{"compound": "SnCs2Br3I3", "space_group": "Fmm2", "method": "PBE", "a-axis length [angstrom]": 11.61, "b [angstrom]": 11.71, "c-axis lattice parameter [angstrom]": 11.77, "D_calc [g/cm³]": 4.170, "mean NN distance [angstrom]": 3.067, "shortest Br–neighbor distance in the first coordination shell [angstrom]": 2.666}
{"compound": "fluorite-type Sn2Pt", "space_group": "Fm-3m", "method": "CHGNet 0.3.0 (machine-learned potential)", "longitudinal sound speed in the polycrystalline material [km s⁻¹]": 3.081, "polycrystalline transverse sound velocity [km s⁻¹]": 0.567, "Debye temperature from elastic wave velocities [K]": 67.77}
{"compound": "MoWN2", "space_group": "P3m1", "method": "PET-OMAD-S (machine-learned potential)", "shear modulus (VRH average) [GPa]": 188.8, "VRH-averaged elastic modulus E [GPa]": 481.6, "c11 [GPa]": 563.2, "c12 [GPa]": 233.7, "c13 [GPa]": 241.4, "c33 [GPa]": 666.7}
{"compound": "PtK2C2", "space_group": "P-3m1", "method": "PBEsol", "remark": "doubtful", "average electronic part of the relative permittivity": 9.534, "static refractive index n(0) averaged over directions": 3.088}